formula, case, functional, remark, result
sublimation In2(C5H10N)2(Me)4(s) → In2(C5H10N)2(Me)4(g) (C5H10N has SMILES [NH-]C1CCCC1), "molecular crystal, space group P21, hypothetical packing copied from the Al analogue", rev-vdW-DF2, "this method missed its lab check on differences between like compounds; probably too high, as the crystal has no thermal expansion or disorder; the real compound may be bridged, and far less volatile", "molar sublimation entropy Δ_subS_m(298 K, 1 bar) 271 J/(mol K)"
aqueous-phase attack of the OH⁻ ion that cleaves the Si–N bond of Si(OH)₃-NHSiH₃ (a cluster representing silicon nitride), "4 additional explicit H₂O, etchant at 1 mol L⁻¹, associative reaction path", ωB97M-V/SMD//B3LYP-D4, this method missed its lab check, electronic energy of the exit-channel complex relative to the separated-reactant asymptote -108.5 kJ/mol